Computed values

With PBEsol (partly with r²SCAN force constants) + T-matrix, we obtain for a Pd substitutional on C in 4H-SiC (4H polytype, C(h) site, q = 0) (remark: not checked against measurements; from a small supercell, whose images affect the defect strongly) a lowest resonance frequency in phonon scattering from the phase shifts, including broad resonances of 3.1 THz.

With HSE06 hybrid DFT, we obtain for a Be substitutional on Ga paired with a missing O atom in beta-Ga₂O₃ [C2/m, no. 12] (minimum-energy configuration at every charge state) (remark: not checked against measurements) a ΔE^f (q = +1, EF = Ev, hydrostatic, ΔV/V0 = -1.5%) of -86 meV, a ΔE^f (q = +1, EF = Ev, hydrostatic, ΔV/V0 = +1.5%) of 75 meV, an E_form(ε_biax = -2%) − E_form(ε_biax = 0), (001) plane, q = +1, EF = EV of -357 meV, an E_form(ε_biax = +2%) − E_form(ε_biax = 0), (001) plane, q = +1, EF = EV of 390 meV, a strain-induced shift in formation energy for charge state q = +1 with EF at the valence band maximum, uniaxial stress along [100], ε = -1% of -76 meV and a strain-induced shift in formation energy for charge state q = +1 with EF at the valence band maximum, uniaxial stress along [100], ε = +1% of 73 meV.

With HISS, we obtain for an O vacancy with added 2 H near the interface of HfO2 on Si(001) (1.1 Å into the amorphous HfO2 from interface 1, the upper (001) face of Si against HfO2) (remark: one site in one model; not checked against measurements) a reaction energy ΔE for passivation with a reservoir of H₂ molecules (Fermi level in the middle of the silicon band gap, negative when exothermic) of -1.18 eV.

With rev-vdW-DF2, we obtain for Nb in place of one Al atom in the top plane of the Al/Ru-terminated RuAl(110) surface (remark: this method missed its lab check on pure metals) a substitution energy of Nb for Al relative to bulk Nb and bulk Al of 0.13 eV and a segregation energy ΔE_seg referenced to a like site 4.2 Å beneath the surface (negative values favour this site) of 0.32 eV.

Calculations on the reaction Ni(iPr-dad)2(g) + 1/2 [Al(N(CH3)2)3]2(g) → NiAl(s) + 2 iPr-dad(g) + 3/2 HN(CH3)2(g) + 3/2 CH3NCH2(g) (iPr-dad: 1,4-diisopropyl-1,4-diazabutadiene) with ωB97M-V with measured sublimation enthalpies and rev-vdW-DF2's formation energy of the solid (remark: this method missed its lab check) yield a ΔHr at 298 K of 2.51 eV.

Calculations on an Al substitutional on Y paired with a Zr substitutional on Y in cubic Y₂O₃ [Ia-3, no. 206] (charge 0, spin 1/2, on the Y site with 6 O at a mean 2.28 Å and the Y site with 6 O at a mean 2.28 Å, about C1 symmetry, nucleus: Y with 6 O at 2.22 to 2.46 Å, 3.79 Å from the atom with the most spin) with HSE06 hybrid DFT (remark: hardly checked against measurements for such a metal; the orbital term is left out, and may be large; the isotropic part lacks core polarization) yield a ⁸⁹Y principal hyperfine coupling constant (smallest in magnitude) of -39.5 MHz, an yttrium-89 principal hyperfine coupling of intermediate magnitude of -40.8 MHz and a largest-magnitude principal value of the ⁸⁹Y hyperfine tensor of -52.9 MHz.

With HSE06 on r²SCAN geometries, we obtain for a Zn atom (bonded to 5 O; 2.78 Å from the defect) at an O vacancy holding one H (charge -1; as H on metal; the missing O was bonded to 1 In and 2 Zn; nearest metals Zn at 1.9 Å, Zn at 2.0 Å, In at 2.4 Å, In at 2.7 Å and Zn at 2.8 Å) in amorphous phase of In-Ga-Zn-O with 5:1:6 cation stoichiometry (remark: such values missed their lab check; a learned potential made the glass; metals trap two of the electrons, and in HSE06 such forms are almost never as stable as charge +1) a ⁶⁷Zn quadrupolar coupling constant C_Q of -23.7 MHz.

With r²SCAN+rVV10, we obtain for the ligand transfer O* + CH3COCl → O-CO(CH3)* + Cl*, which hands Cl to a top Si atom (originally bonded to 4 O) on amorphous SiO2 with 1.4 free OH per nm² (1.45 nm² cell) (remark: not checked against measurements; one patch of a glass that a learned potential made; the site is in a strained three-membered ring; the surface is metastable, as it has a lower form) a pre-reaction adsorption energy, negative for a bound state of -0.96 eV, an energy of the product relative to the separated reactants of -1.56 eV and a lowest reaction energy found among the sites, separated reactants to product of -1.72 eV.

Calculations on an Ir substitutional on Si in zinc-blende GeSi (ordered host, defect in charge state +1, excluding free-carrier scattering) with r²SCAN + T-matrix and Boltzmann transport (remark: this method missed its lab check on dopants that give free carriers; the real, disordered material conducts heat much less well) yield a lattice thermal conductivity at 300 K for a defect concentration of 1 × 10¹⁷ cm⁻³ of 126 W m-1 K-1, a phononic thermal conductivity at 300 K with 1 × 10¹⁸ defects per cubic centimeter of 115 W m-1 K-1, a κL at 300 K with 1 × 10¹⁹ defects/cm³ of 82.0 W m-1 K-1, a 300 K lattice thermal conductivity at a defect density of 1E20 cm-3 of 38.7 W m-1 K-1 and a lattice thermal conductivity κL (300 K, 1e21 defects/cm³) of 12.5 W m-1 K-1.

Calculations on a Zn atom (neighbours O at 1.90, 1.94 and 2.14 Å; H at 1.62 Å; nearest metal Ga at 3.05 Å; 1.62 Å from the defect) at interstitial H (charge -1; as H on metal; nearest metals Zn at 1.6 Å, In at 1.9 Å, Zn at 2.5 Å, Ga at 3.5 Å and Ga at 3.5 Å) in InGaZnO₄ (amorphous) with r2SCAN meta-GGA (remark: such values missed their lab check; a learned potential made the glass; usually not the lowest form at this charge) yield a ⁶⁷Zn quadrupolar coupling constant C_Q of 28.5 MHz and an asymmetry parameter η of the electric field gradient tensor of 0.61.

Calculations on a P substitutional on Si paired with a Ti substitutional on Si in β-Si₃N₄ [P6₃/m, no. 176] (charge -2, spin 1/2, about C1 symmetry, nucleus: Ti with 4 N at 1.93 to 1.99 Å, part of the defect and with the most spin) with HSE06 hybrid DFT (remark: transition-metal guests' couplings missed their lab check; much of the isotropic part may be the PAW potential's error; the orbital term is left out, and may be large) yield a smallest-magnitude principal value of the ⁴⁷Ti hyperfine tensor of 2.67 MHz, a principal titanium-47 hyperfine parameter of intermediate magnitude of 47.2 MHz, a largest-magnitude principal value of the ⁴⁷Ti hyperfine tensor of 49.5 MHz and a core-polarization (CP) term of the ⁴⁷Ti contact hyperfine interaction of 53.3 MHz.

With r²SCAN ΔSCF on r²SCAN+rVV10 geometries, we obtain for a surface Ta atom (bonded to 10 Ta, and to Si of the adsorbate; level with the adsorbate-free surface's top heavy atom) beside the adsorbed product of the step SiHMe3 → SiMe3* + H* on bare Ta(110) (coverage 0.81 per nm²) (remark: its lab check passed, but had no case like this; the product may have lower forms) a Ta 4f7/2 core-level binding energy relative to EF (calibrated against one experimental peak) of 21.91 eV, a tantalum 4f7/2 core-electron binding energy shift (ΔCEBE) from the same level in the substrate of 0.34 eV, an initial-state Ta 4f7/2 chemical shift referenced to the substrate signal of 0.41 eV and a final-state (screening) contribution to the Ta 4f7/2 binding energy shift from the substrate line of -0.07 eV.

With r2SCAN meta-GGA, we obtain for a vacancy of B next to interstitial H in BN [F-43m] (charge -1, C1 but nearly C3v symmetry, local vibrational mode: the 2nd highest of 2, a bend or wag of H across its bond to N) (remark: may lie within the host's longitudinal optical band) a harmonic frequency ω of 1357 cm-1.

Calculations on the gas-phase ligand-exchange TS for RuH(O)F₃ + SiH₄ → RuH₂(O)F₂ + SiH₃F (singlet PES) with ωB97X-D3(BJ) yield a Ru-F distance (breaking bond) of 1.97 Å, a Ru–F Mayer BO (bond being broken) of 0.56, a Si-H distance (breaking bond) of 1.58 Å, a Si–H Mayer BO (bond being broken) of 0.53, a d(Ru–H) of the forming bond of 1.82 Å and a Mayer bond order of the forming Ru-H bond of 0.40.

Calculations on a C atom (in C2F3O2; bonded to 3 F and C) of reacted CF3COOH (split into C2F3O2 (on Hf) and H (on O)) on bare, unpassivated (-111) surface of the monoclinic polymorph of HfO₂ (adsorbate coverage of 0.76 per nm²) with r²SCAN on r²SCAN+rVV10 geometries (remark: other products may be lower) yield an initial-state Bader charge of C (no core hole) of 1.90 e, a Bader charge on core-ionised C, counting the hole's positive charge of 0.94 e and a gain in QTAIM electron population of the adsorbate due to the core hole (exaggerates the charge transfer) of 0.15.

With r2SCAN meta-GGA, we obtain for a Zn atom (bonded to 4 O; 2.60 Å from the defect) at an O vacancy holding one H (charge -1; as H on metal; the missing O was bonded to 1 In, 1 Ga and 2 Zn; nearest metals Zn at 1.6 Å, Zn at 1.8 Å, Ga at 2.2 Å, In at 2.3 Å and Zn at 2.6 Å) in amorphous phase of In-Ga-Zn-O with 1:3:6 cation stoichiometry (remark: such values missed their lab check; a learned potential made the glass; it may ionize in a larger cell; metals trap two of the electrons, and in HSE06 such forms are almost never as stable as charge +1) a ⁶⁷Zn quadrupolar coupling constant C_Q of 18.2 MHz and an asymmetry parameter η of the electric field gradient tensor of 0.57.